compound	space group	system	theory	Ru isomer shift relative to Ru metal [mm/s]	ruthenium nuclear quadrupole coupling e²Qq [mm/s]	EFG tensor eigenvalue Vzz for Ru [×10²¹ V/m²]	Ru-site field-gradient asymmetry parameter
YRuIn₂	No. 63	99Ru nuclear gamma resonance (NGR) spectrum	r²SCAN	-0.36	-0.55	-7.10	0.54
VCoRuIr	No. 47	99Ru nuclear gamma resonance (NGR) spectrum	r²SCAN	0.03	0.32	4.13	0.50
LaBi₂RuO₈	No. 65	99Ru nuclear gamma resonance (NGR) spectrum	r²SCAN	0.31	0.70	9.10	0.04
ScRuIr₂B	No. 123	99Ru nuclear gamma resonance (NGR) spectrum	r²SCAN	-0.38	-0.34	-4.33	0.00
La₄RuSi	No. 15	99Ru nuclear gamma resonance (NGR) spectrum	r²SCAN	0.13	1.13	14.6	0.15
La4RuBi2	I4/mmm	99Ru Mössbauer spectrum	r2SCAN+rVV10	0.08	-1.18	-15.2	0.00
Ca2Ru2BP2	C2/m	99Ru Mössbauer spectrum	r²SCAN	-0.12	0.36	4.66	0.09
YRuCuSi₂	No. 119	99Ru nuclear gamma resonance (NGR) spectrum	r²SCAN	-0.30	-0.44	-5.72	0.00
RuRhAl2	P4/mmm	99Ru Mössbauer spectrum	r²SCAN	-0.45	-0.45	-5.85	0.00
Ca₂CuRuO₆	No. 14	99Ru nuclear gamma resonance (NGR) spectrum	r²SCAN	0.13	-0.23	-3.02	0.29
MgCoRuSn	No. 216	99Ru nuclear gamma resonance (NGR) spectrum	r²SCAN	-0.55	-0.02	-0.32	0.00
YbPuRu₂	No. 166	99Ru nuclear gamma resonance (NGR) spectrum	r²SCAN	-0.25	1.10	14.2	0.00